Calculated properties

1. B6O3N4 in P6_3/m, no. 176: r2SCAN+rVV10 (remark: no self-trapped carrier was found) self-trapping energy E_ST of a hole 0.00 eV
2. Zn7AlOF15 in Pmm2: r2SCAN+rVV10 self-trapping energy E_ST of a hole 1.42 eV, depth of the in-gap state of the self-trapped hole 2.94 eV
3. ZnScGaO4 in P2/m, no. 10: r²SCAN self-trapping energy E_ST of a hole 0.47 eV, depth of the in-gap state of the self-trapped hole 1.25 eV
4. Ba5Nb2O9(O2) in C2/c, no. 15: r²SCAN self-trapping energy E_ST of a hole 0.99 eV, depth of the in-gap state of the self-trapped hole 2.07 eV
5. Zn(NH2)2 in I-42d, no. 122: r²SCAN self-trapping energy E_ST of a hole 0.69 eV, depth of the in-gap state of the self-trapped hole 1.48 eV
6. bismuth scandate in R-3, no. 148: r2SCAN+rVV10 self-trapping energy E_ST of a hole 0.14 eV, depth of the in-gap state of the self-trapped hole 1.15 eV
7. barium trititanate in C2/c, no. 15: r²SCAN self-trapping energy E_ST of a hole 0.46 eV, depth of the in-gap state of the self-trapped hole 1.48 eV
8. LiMgZnAlS4 in Pc, no. 7: r²SCAN self-trapping energy E_ST of a hole 0.22 eV, depth of the in-gap state of the self-trapped hole 1.21 eV
9. Rb2CaCdF6 in P4/mbm, no. 127: r²SCAN self-trapping energy E_ST of a hole 0.55 eV, depth of the in-gap state of the self-trapped hole 1.77 eV, hole polaron hopping barrier 0.13 eV
10. Ga(OH)2F in Cc, no. 9: r²SCAN self-trapping energy E_ST of a hole 1.39 eV, depth of the in-gap state of the self-trapped hole 3.15 eV
11. RbGa3F8 in P4/nmm, no. 129: r2SCAN+rVV10 self-trapping energy E_ST of a hole 1.63 eV, depth of the in-gap state of the self-trapped hole 3.13 eV
12. thallium pyrovanadate in P-3m1, no. 164: r²SCAN self-trapping energy E_ST of a hole 0.10 eV, depth of the in-gap state of the self-trapped hole 0.80 eV
13. H2Si2C2O in P-3m1, no. 164: r2SCAN+rVV10 (remark: no self-trapped carrier was found) self-trapping energy E_ST of a hole 0.00 eV
14. hexagonal Y2O2S in P-3m1: r²SCAN (remark: no self-trapped carrier was found) self-trapping energy E_ST of a hole 0.00 eV
15. Sr2MgAlB3O9 in P6_3/m, no. 176: r²SCAN self-trapping energy E_ST of a hole 0.95 eV, depth of the in-gap state of the self-trapped hole 2.78 eV
16. SrPbHfGeO6 in F-43m: r²SCAN self-trapping energy E_ST of a hole 0.30 eV, depth of the in-gap state of the self-trapped hole 1.15 eV